Calculated properties

ordered Cd0.2Hg0.6Zn0.2Se (Imm2) by PET-MAD-S 1.6 (machine-learned potential) -> lowest optical phonon at the zone centre (negative if imaginary) 19.10 cm⁻¹
ZrTa5Mo6 (Immm) by PET-OMat-S (machine-learned potential) -> lowest optical phonon at the zone centre (negative if imaginary) 104.5 cm⁻¹
SrRhBi (P21/m) by GGA-PBEsol -> lowest optical phonon at the zone centre (negative if imaginary) 42.66 cm⁻¹
Sc5ZrSb6 (C2/m) by PET-MAD-S 1.6 (machine-learned potential) -> lowest optical phonon at the zone centre (negative if imaginary) 64.09 cm⁻¹
Ti2In (P63/mmc) by GGA-PBEsol -> lowest optical phonon at the zone centre (negative if imaginary) 46.87 cm⁻¹
ZrPd5In4 (P4/mmm) by GGA-PBEsol -> lowest optical phonon at the zone centre (negative if imaginary) 38.40 cm⁻¹
Y3MnAl3Ge2 (P-62m) by PET-OMat-S (machine-learned potential) (remark: not the ground state) -> lowest optical phonon at the zone centre (negative if imaginary) 116.6 cm⁻¹
Ag2BiSbSe4 (Imma) by GGA-PBEsol -> lowest optical phonon at the zone centre (negative if imaginary) 30.23 cm⁻¹
BiNO4 (Aem2) by MACE-MPA-0+D3(BJ) (machine-learned potential) -> lowest optical phonon at the zone centre (negative if imaginary) 54.47 cm⁻¹
YVN2 (P63/mmc) by GGA-PBEsol -> lowest optical phonon at the zone centre (negative if imaginary) 106.4 cm⁻¹
Pb4GeTe5 (I4) by GGA-PBEsol -> lowest optical phonon at the zone centre (negative if imaginary) 31.00 cm⁻¹
MgCdZn2Te4 (P3m1) by GGA-PBEsol -> lowest optical phonon at the zone centre (negative if imaginary) 24.47 cm⁻¹
ZrTi2Fe3 (P4/mmm) by SevenNet-l3i5 (machine-learned potential) -> lowest optical phonon at the zone centre (negative if imaginary) 92.62 cm⁻¹
ZnGePAs (Cc) by GGA-PBEsol -> lowest optical phonon at the zone centre (negative if imaginary) 77.18 cm⁻¹
La3RhPt2Sn3 (P-62m) by PET-MAD-S 1.6 (machine-learned potential) -> lowest optical phonon at the zone centre (negative if imaginary) 68.42 cm⁻¹
Fe2CoNi (Pmmm) by GGA-PBEsol -> lowest optical phonon at the zone centre (negative if imaginary) 135.7 cm⁻¹
YPt2Cu2 (I4/mmm) by GGA-PBEsol -> lowest optical phonon at the zone centre (negative if imaginary) 80.05 cm⁻¹
Fe8Sn (I4/mmm) by PET-OMat-S (machine-learned potential) -> lowest optical phonon at the zone centre (negative if imaginary) 133.2 cm⁻¹
SrMgAu2Ga2 (P-3m1) by GGA-PBEsol -> lowest optical phonon at the zone centre (negative if imaginary) 55.67 cm⁻¹
ordered Na0.5Li0.5NbSe2 (P-3m1) by PET-MAD-S 1.6 (machine-learned potential) -> lowest optical phonon at the zone centre (negative if imaginary) 45.16 cm⁻¹
SrPd2ZnAl (I-4m2) by PET-OMat-S (machine-learned potential) -> lowest optical phonon at the zone centre (negative if imaginary) 82.99 cm⁻¹
RbKCl2 (Fm-3m) by PET-OMAD-S+D3(BJ) (machine-learned potential) -> lowest optical phonon at the zone centre (negative if imaginary) 105.9 cm⁻¹
CdSn3Se4 (P4/mmm) by GGA-PBEsol -> lowest optical phonon at the zone centre (negative if imaginary) 21.62 cm⁻¹
Sn2PtSe6 (C2/m) by rVV10 -> lowest optical phonon at the zone centre (negative if imaginary) 51.22 cm⁻¹